DFT results

At the r2SCAN+rVV10 level, Ba-doped m-ZrO2 (P21/c), 6.25 cat% Ba, with 3.12% compensating O vacancies (clamped to the polar phase's (001) plane at 0% biaxial strain, in its own lowest orientation, one quasi-random Zr30Ba2O62 cell) shows a monoclinic angle of 98.0 degrees, a cell volume normalized per cation site of 35.24 Å3 and a σin-plane, mean (+ tensile, − compressive) of -0.6 GPa.